First-principles data

PET-OMAD-S (machine-learned potential) gives MoSiAs (P4/nmm) a single-crystal elastic constant C44 of 85.60 GPa, a Poisson's ratio (Hill) of 0.317, an aggregate compressional wave velocity VP of 5.858 km s⁻¹, a shear sound speed (polycrystalline) of 3.032 km s⁻¹ and an elastic-constant Debye temperature TD of 409.1 K. PET-OMAD-S+D3(BJ) (machine-learned potential) gives Zn₂NBr (P3m1) a single-crystal elastic constant C44 of 1.41 GPa and a Poisson's ratio (Hill) of 0.392. GFN1-xTB (tight binding) predicts that Al₂PAs (R3m) (constrained to the Ga₂PAs lattice) has a single-crystal elastic constant C44 of 27.04 GPa, a Poisson's ratio (Hill) of 0.228, an aggregate compressional wave velocity VP of 5.490 km s⁻¹, a shear sound speed (polycrystalline) of 3.257 km s⁻¹ and an elastic-constant Debye temperature TD of 376.8 K. DFT-PBEsol gives Cs₂CuSbF₆ (P4/mmm) a single-crystal elastic constant C44 of 12.31 GPa, a Poisson's ratio (Hill) of 0.294, an aggregate compressional wave velocity VP of 3.082 km s⁻¹, a shear sound speed (polycrystalline) of 1.664 km s⁻¹ and an elastic-constant Debye temperature TD of 206.0 K. DFT-PBEsol gives Hg3S2Se (I-4m2) (remark: doubtful) a single-crystal elastic constant C44 of 21.57 GPa, a Poisson's ratio (Hill) of 0.386, an aggregate compressional wave velocity VP of 3.128 km s⁻¹, a shear sound speed (polycrystalline) of 1.347 km s⁻¹ and an elastic-constant Debye temperature TD of 151.8 K. SevenNet-l3i5 (machine-learned potential) predicts that the magnesium mercury zinc oxide Mg₂HgZnO₄ (P4mm) has a single-crystal elastic constant C44 of 19.49 GPa, a Poisson's ratio (Hill) of 0.364, an aggregate compressional wave velocity VP of 4.838 km s⁻¹, a shear sound speed (polycrystalline) of 2.236 km s⁻¹ and an elastic-constant Debye temperature TD of 329.2 K. PET-OMAD-S (machine-learned potential) predicts that SrAlSiH (P3m1) has a single-crystal elastic constant C44 of 43.54 GPa, a Poisson's ratio (Hill) of 0.192, an aggregate compressional wave velocity VP of 5.715 km s⁻¹, a shear sound speed (polycrystalline) of 3.529 km s⁻¹ and an elastic-constant Debye temperature TD of 439.2 K. DFT-PBEsol gives Ni₂ZnPb intermetallic (Fm-3m) (constrained to the Ni₂ZnGe lattice) a single-crystal elastic constant C44 of 113.2 GPa, a maximum spin magnetic moment on a single atom of 0.000 μB and a Poisson's ratio (Hill) of 0.412.